[r²SCAN] ScHf5N5 in C2/m: mean net atomic charge of Sc from Bader analysis = 1.77 e, mean net atomic charge of Hf from Bader analysis = 1.63 e, mean net atomic charge of N from Bader analysis = -1.99 e
[r²SCAN] Mg₃Ir₃Ga₂B in No. 189: mean net atomic charge of Mg from Bader analysis = 1.63 e, mean net atomic charge of Ir from Bader analysis = -1.31 e, mean net atomic charge of Ga from Bader analysis = -0.49 e, mean net atomic charge of B from Bader analysis = 0.01 e
[r2SCAN+U] LaVF6 in Fm-3m: mean net atomic charge of La from Bader analysis = 2.41 e, mean net atomic charge of V from Bader analysis = 2.17 e, mean net atomic charge of F from Bader analysis = -0.76 e
[r2SCAN+rVV10] K₂RuBr₆ in No. 12: mean net atomic charge of K from Bader analysis = 0.87 e, mean net atomic charge of Ru from Bader analysis = 1.10 e, mean net atomic charge of Br from Bader analysis = -0.47 e
[r2SCAN+rVV10] CsFePuS₃ in No. 11: mean net atomic charge of Cs from Bader analysis = 0.82 e, mean net atomic charge of Fe from Bader analysis = 0.92 e, mean net atomic charge of Pu from Bader analysis = 1.82 e, mean net atomic charge of S from Bader analysis = -1.19 e
[r²SCAN] Gd₃MnB₇ in No. 63: mean net atomic charge of Gd from Bader analysis = 1.44 e, mean net atomic charge of Mn from Bader analysis = 0.67 e, mean net atomic charge of B from Bader analysis = -0.71 e
[r2SCAN+rVV10] C13H13N3O2S in P-1: mean net atomic charge of C from Bader analysis = 0.39 e, mean net atomic charge of H from Bader analysis = 0.07 e, mean net atomic charge of O from Bader analysis = -1.20 e, mean net atomic charge of N from Bader analysis = -1.28 e, mean net atomic charge of S from Bader analysis = 0.16 e
[r²SCAN] Cu₂ZrSe₂S in No. 12: mean net atomic charge of Cu from Bader analysis = 0.39 e, mean net atomic charge of Zr from Bader analysis = 1.96 e, mean net atomic charge of Se from Bader analysis = -0.94 e, mean net atomic charge of S from Bader analysis = -0.87 e